Calculated properties

ordered In$_{0.2}$Ga$_{0.2}$Al$_{0.6}$Sb (#44) | LDA | average electron effective mass: 0.05 m0
Sn$_{3}$O$_{4}$ (#14) | mBJ | average electron effective mass: 0.56 m0
CaMg3Ge8O20 (Pm) | PBEsol | average electron effective mass: 0.30 m0
SrInBF6 (P1), sheet, 2 layers | r²SCAN+rVV10 | average electron effective mass: 0.66 m0
CdPb5S6 (C2/m) | r²SCAN (remark: doubtful) | average electron effective mass: 0.22 m0
InSnCrF$_{6}$ (#143) | LDA+U | average electron effective mass: 1.08 m0
Sr$_{2}$In$_{2}$O$_{5}$ (#12) | r²SCAN+rVV10 | average electron effective mass: 0.29 m0
Mg2SeIBr (C2/m) | r²SCAN+D3(BJ) (remark: doubtful) | average electron effective mass: 0.41 m0
Cd$_{5}$PbS$_{6}$ (#12) | PBEsol | average electron effective mass: 0.24 m0
PbN3Br (P21/m) | LDA | average electron effective mass: 0.94 m0
K$_{2}$HgGeSe$_{4}$ (#121) | r²SCAN+SOC | average electron effective mass: 0.47 m0
IrI3 (C2/m) | rVV10 (remark: doubtful) | average electron effective mass: 0.74 m0
K$_{2}$Li$_{2}$TiS$_{4}$ (#1) | LDA (remark: doubtful) | average electron effective mass: 4.77 m0
Sr2Sc2Ag2Te3Se3 (Amm2) | r²SCAN+rVV10 | average electron effective mass: 0.72 m0
BeHg$_{2}$Te$_{3}$ (#36) | r²SCAN+rVV10 | average electron effective mass: 0.07 m0
CaBiBS$_{4}$ (#12), isolated sheet, 2 layers | rVV10 | average electron effective mass: 0.40 m0
Ti$_{2}$Ru$_{3}$Sb$_{2}$ (#160) | N12 | average electron effective mass: 0.71 m0
ordered ZnTe$_{0.2}$S$_{0.4}$Se$_{0.4}$ (#1) | optPBE-vdW | average electron effective mass: 0.11 m0
HfSeH$_{2}$ (#166), isolated sheet, 3 layers | r²SCAN+rVV10 | average electron effective mass: 0.62 m0
AlOCl (#29) | HSE12s | average electron effective mass: 0.50 m0
ThNAt (P4/nmm), sheet, 2 layers | r²SCAN+D3(BJ) | average electron effective mass: 0.56 m0
Cs$_{2}$Br$_{2}$ClF$_{3}$ (#156) | r²SCAN | average electron effective mass: 1.25 m0
YNbO$_{4}$ (#141) | PBEsol | average electron effective mass: 0.99 m0
SbSeCl (#11) | r²SCAN+D3(BJ) (remark: doubtful: it relaxed to a cell whose proportions differ from the given one's by over 8%) | average electron effective mass: 0.39 m0